PBEsol run on antipolar orthorhombic (Pbca) ZrO2 with Ca on 3.12% of the cation sites and compensating vacancies on 1.56% of the O sites, stress-free, one quasi-random Zr31CaO63 cell (remark: not checked against measurements) finished: energy referenced to the polar Pca21 structure = -9.4 meV per formula unit
r²SCAN+rVV10 run on antipolar orthorhombic HfO2 (Pbca) with 3.12 cat.% Y, 3.12 cat.% Gd and charge-compensating oxygen vacancies (1.56% of O sites), fully relaxed Hf30YGdO63 supercell, one special quasi-random structure (remark: not checked against measurements) finished: energy referenced to the polar Pca21 structure = -14.3 meV per formula unit
PBEsol run on La/Ta co-doped orthorhombic Pbcn HfO2 with 12.5% La and 12.5% Ta on the cation sites, fully relaxed Hf24La4Ta4O64 supercell, one special quasi-random structure (remark: not checked against measurements; the polar phase is strongly distorted) finished: energy referenced to the polar Pca21 structure = 4.9 meV per formula unit
HSE06 on r²SCAN+rVV10 geometries run on tetragonal (P42/nmc) HfO2 with Sn on 6.25% of the cation sites and uncompensated vacancies on 1.56% of the O sites, stress-free, one quasi-random Hf30Sn2O63 cell (remark: the same calculation in r2SCAN+rVV10 missed its lab check; the tetragonal cell is distorted, and is tetragonal only on average) finished: energy referenced to the polar Pca21 structure = 43.4 meV per formula unit